Q: What does optB88-vdW//rev-vdW-DF2 give for the decomposition step of surface-bound cyclic CCHCH(O)CHCH to cyclic CCCH(O)CHCH plus adsorbed H on Ru(10-11) (remark: the same calculation in rev-vdW-DF2 missed its lab check)?
A: The intrinsic activation energy of the surface step, from the adsorbed reactant is 0.96 eV.

Q: What does RPBE//rev-vdW-DF2 give for O2* → 2 O* on Si-terminated IrSi(011) (b < a < c setting) (remark: it probably has a faster way to split)?
A: The intrinsic activation energy of the surface step, from the adsorbed reactant is 0.01 eV and the E_a,app (from the gas-phase reactant) is -1.65 eV.

Q: What does optB88-vdW//rev-vdW-DF2 give for MoO2Br2(a) → MoOBr2(a) + O(a) on the Mo(321) facet (remark: the same calculation in rev-vdW-DF2 missed its lab check; it probably has a faster way to split; further bonds break past the saddle)?
A: The intrinsic activation energy of the surface step, from the adsorbed reactant is 0.22 eV and the E_a,app (from the gas-phase reactant) is -6.16 eV.

Task: estimate the RPBE//rev-vdW-DF2 result for dissociation of adsorbed AlH2(N(CH3)3) into adsorbed AlH2 and adsorbed N(CH3)3 on Al/Co-terminated CoAl(110).
Answer: intrinsic activation energy of the surface step, from the adsorbed reactant 0.59 eV

Q: What does r2SCAN+rVV10//rev-vdW-DF2 give for H2O* dissociation into OH* and H* on the Si-terminated (112) surface of tetragonal MoSi2 with 7.3 preadsorbed O atoms per nm² (1.24 nm² surface supercell) (remark: the same calculation in rev-vdW-DF2 missed its lab check on clean surfaces' barriers; the surface itself rearranges; the layer rearranges into a lower form than its reference; the layer has a lower arrangement that the search missed; the barrier may be too high, as the path starts above the reactants' lowest state; counts from the reactant's rearranged layer; the top may be too high, as its layer is in a higher form than the reactant's; may include a further rebuilding of the surface)?
A: The intrinsic activation energy of the surface step, from the adsorbed reactant is 1.03 eV and the E_a,rev (from separately adsorbed products) is 2.66 eV.

Q: What does rev-vdW-DF2 give for the reaction MoOCl2* → MoCl2* + O* on Si-terminated Mo5Si3(110) (remark: this method missed its lab check)?
A: The intrinsic activation energy of the surface step, from the adsorbed reactant is 0.82 eV.

Task: estimate the RPBE//rev-vdW-DF2 result for the reaction (CH3)2NNH2* → N(CH3)2* + NH2* on N-terminated ε-TaN(10-11).
Answer: intrinsic activation energy of the surface step, from the adsorbed reactant 0.32 eV and E_a,app (from the gas-phase reactant) -0.58 eV

Q: What does rev-vdW-DF2 give for the reaction MoO(NH)(OH)Cl2* → MoO(OH)Cl2* + NH* on Mo/N-terminated β-Mo2N(001) (remark: this method missed its lab check; a lower path, on which other bonds change too, may exist; a much lower path may exist)?
A: The intrinsic activation energy of the surface step, from the adsorbed reactant is 1.47 eV.